r²SCAN gives Na3Al(HPO4)(PO4)(OH) [No. 12] a constant-volume specific heat capacity at 298 K of 0.879 J g⁻¹ K⁻¹.

r²SCAN gives CuScOS [P4/nmm] a constant-volume specific heat capacity at 298 K of 0.545 J g⁻¹ K⁻¹.

r²SCAN predicts that ordered Cd0.2Zn0.8Se [No. 119] has a constant-volume specific heat capacity at 298 K of 0.309 J g⁻¹ K⁻¹.

r2SCAN+U gives cubic RbNiF3 [Pm-3m] a constant-volume specific heat capacity at 298 K of 0.553 J g⁻¹ K⁻¹.